First-principles data

r2SCAN predicts that monoclinic Ag$_{3}$In$_{3}$GaSb (space group Pm) (on the lattice of Ag3In3SnSb) has a mean density of states in a window of roughly ±0.2 eV centred on E$_{F}$ of 0.309 states/eV per atom.
Stillinger-Weber (force field) predicts that monoclinic Cd$_{8}$S$_{4}$Se$_{3}$Te (space group Pm) (remark: without LO-TO splitting) has a highest-frequency Γ mode without LO–TO splitting of 364 cm⁻¹.